Computed values

Compound, Symmetry, Case, Theory, Result
SnPbSTe (11-20), "R3m, No. 160", 4.4 Å film, DFT-HSE06, theoretical VBM–CBM gap 1.84 eV
Sn₃Ge₃Si₄, "Cm, No. 8", "Sn_{Ge}⁰ defect (next to 1 Si and 3 Sn), 30-atom cell", DFT-PBEsol, theoretical electronic gap between occupied and empty levels 0.000 eV